First-principles data

rev-vdW-DF2 run on Cu(P(CH3)3)(acac) adsorbed on Al-terminated θ-CuAl2(001) precovered with 10.9 Al per nm², 1.83 nm² cell, acac: acetylacetonate (remark: the surface itself rearranges; an adsorbed state may be short-lived; it may split as it lands) finished: Cu-P bond length within the adsorbate = 2.27 Å, C-P bond length within the adsorbate = 1.83 Å
HSE06 hybrid DFT run on alpha-quartz SiO2 (P3221), Ge on Si's site next to a vacancy of Si, in its lowest form at each charge (remark: depends on the cell's size; not checked against measurements) finished: relaxation volume (charge -1, Fermi level at the valence band top) = -61.0 Å³, relaxation volume (charge -1, Fermi level at the conduction band bottom) = -77.8 Å³
DFT (PBEsol) run on N diffusion along the (20-21)[1-210] symmetric tilt grain boundary in hcp Ru (remark: the same calculation in r2SCAN missed its lab check) finished: energy of the substitutional N above the most stable state of N there = 1.64 eV, energy of the interstitial N above the most stable state of N there = 0.00 eV
HSE06-D3(BJ)//r2SCAN+rVV10 run on hydroxylated rutile SnO2(110) with terminal OH at 4.7 nm⁻² and bridging OH at 4.7 nm⁻², reaction O-H* + Sn(NEtMe)4 → O-Sn(NEtMe)3* + HNEtMe (first ligand exchange), in-plane supercell area 1.29 nm² (remark: not checked against measurements; other bonds change too; sensitive to the slab's thickness) finished: adsorption energy before reaction (negative if bound) = -1.13 eV, reaction energy (from the separated reactants to the separated products) = -1.08 eV, reaction energy (from the separated reactants to the adsorbed products, before desorption) = -1.97 eV, desorption energy of the gaseous product = 0.89 eV
DD-r2SCAN run on ZrSiO4 (I41/amd), P on Si's site, net spin 1 μB at charge 0 and 0 μB at charge -1, in a metastable form at charge 0 (remark: one charge is never the lowest (negative U); it has rearranged away from the named sites) finished: transition level above valence band (0/-1) = 5.42 eV, transition level below conduction band (0/-1) = 2.26 eV
HISS run on near-interface N_O in an a-HfO2/a-SiO2 stack, interface 1, depth 0.7 Å into a-HfO2, CN(Hf) = 1, CN(Si) = 1 (remark: one site in one model; not converged with the cell's size; the same calculation in HSE06 missed its lab check) finished: effective correlation energy U (charge +2) = 1.64 eV, effective correlation energy U (charge +1) = 0.61 eV
LAK on r2SCAN+rVV10 geometries run on 2H-WS2 (P63/mmc) containing 2.3×10²¹ cm⁻³ substitutional F_S defects (6.25% of S sites), bulk layered material, dopants in the neutral charge state, periodically repeated, pristine-host r2SCAN+rVV10 cell, Cs (m) point symmetry at the dopant site, without SOC (remark: not checked against measurements; another form is close in energy, and other methods may prefer it) finished: energy of the conduction valley at 0.25 of the way from K to H relative to the band edge (undoped host) = 0.164 eV, change on doping in the energy of the conduction valley at 0.25 of the way from K to H relative to the band edge = -0.009 eV
HSE06 ΔSCF on r2SCAN+rVV10 geometries run on pristine monoclinic HfO2(001), W atom (bonded to 6 F, and to O of the surface) of intact adsorbed WF6, 0.95 nm⁻² coverage (remark: its lab check passed, but had no case like this; the surface is metastable, as it has a lower form; its calibration, in a metal, may not carry over; at best metastable, as a reacted form is lower; a bond of the surface opens; less sure, as electrons probably drifted into a level that the hole pulls down; functionals disagree widely; less sure for a transition metal in a compound) finished: core-level W 4f7/2 binding energy (from the vacuum level of the adsorbate-free surface, calibrated to one measured line) = 43.85 eV
r2SCAN+rVV10 run on O(2×1)/W(110) with threefold-hollow adsorption at θ_O = 0.5, surface W atom (bonded to O and 10 W, and to S of the adsorbate; 1.1 Å below the adsorbate-free surface's top heavy atom) beside reacted EtSH (split into C2H5S (on W) and H (on W)), 0.88 nm⁻² coverage (remark: other products may be lower) finished: bond length W-O = 2.10 Å, shortest bond length W-W = 2.69 Å, longest bond length W-W = 3.20 Å, bond length W-S (to the adsorbate) = 2.40 Å
DFT-LDA run on Lu-doped polar orthorhombic HfO2 (Pca2₁) with Lu on 6.25% of cation sites and charge-compensating vacancies on 1.56% of O sites, ε_biax = +2%, (001) film, one Hf30Lu2O63 SQS, monodomain, axes: 1 long, 3 along P (P = 0 in fluorite) (remark: not checked against measurements) finished: piezoelectric constant d33,f of a clamped film (along its normal) = -5.20 pm/V
CCSD(T)//ωB97X-D3(BJ) run on gaseous Fe(dmbd), name: (2,3-dimethylbutadiene)iron (remark: not checked against measurements; a ground state's spin is unsure; the ion may have a lower form) finished: adiabatic electron affinity = 0.64 eV, anion vertical detachment energy = 1.01 eV
harmonic transition-state theory on rev-vdW-DF2 run on reaction Co(acac)2* → Co(CH3C(O)CHC(CH2)O)(acac)* + H* on Al/Co-terminated CoAl(110), acac: acetylacetonate (remark: this method missed its lab check on barriers; the program warned about an electronic state) finished: log10 of the forward rate constant in s⁻¹ (200 °C) = 8.5, log10 of the forward rate constant in s⁻¹ (300 °C) = 9.3, log10 of the forward rate constant in s⁻¹ (400 °C) = 9.9
r2SCAN meta-GGA run on polar orthorhombic (Pca21) ZrO2 with Y on 3.12% of the cation sites and Cl on 1.56% of the anion sites, stress-free, one quasi-random Zr31YO63Cl cell, lowest unconstrained path found for polarization reversal in 32 formula units (remark: not checked against measurements) finished: switching barrier = 40.6 meV per formula unit
harmonic transition-state theory on r2SCAN+rVV10//rev-vdW-DF2 run on bond-breaking step NH3* → NH2* + hydrogen adatom on iridium (211) with a preadsorbed CH2CHCH2 density of 1.8 nm⁻², slab cell with a surface area of 1.09 nm² (remark: the same calculation in rev-vdW-DF2 missed its lab check on clean surfaces' barriers; any barrier to entering the layer is left out) finished: log10 of the reaction probability per collision from the gas (300 °C, if the layer doesn't block it) = -0.1
PBEsol ΔSCF on r2SCAN+rVV10 geometries run on bare NiSi(010), in the setting Pnma, whose b is the shortest axis, C atom (bonded to H and 2 C, and to Si of the surface) of intact adsorbed RuCp2, coverage 0.89 per nm² (remark: its lab check passed, but had no case like this; the thin slab distorts; the surface is metastable, as it has a lower form; partly dissociated, with a bond stretched by over 18%) finished: core-level C 1s binding energy (from the Fermi level, calibrated to one measured line) = 284.40 eV
optB88-vdW//rev-vdW-DF2 run on the reaction Pt(CH3)2(CO)2(g) + O2(g) → Pt(s) + 4 CO(g) + 3 H2(g) (remark: this method missed its lab check, putting depositions too far uphill) finished: electronic reaction energy = -0.31 eV, reaction free energy with each gas at 1 bar (200 °C) = -4.04 eV, reaction free energy with each gas at 1 bar (300 °C) = -4.67 eV, reaction free energy with each gas at 1 bar (400 °C) = -5.30 eV